the reaction Hf(NH3)I4* → Hf(NH2)I4* + H* on Hf/N-terminated HfN(100) by rev-vdW-DF2 (remark: a much lower path may exist) → N-H separation at the saddle point for the dissociating bond 1.38 angstrom, rigid-slab imaginary frequency at the first-order saddle point, given as a positive number 1463 cm⁻¹, Bader charge on the adsorbate in the transition state (net) -0.76 e, zero-point vibrational energy correction to the forward reaction barrier -0.16 eV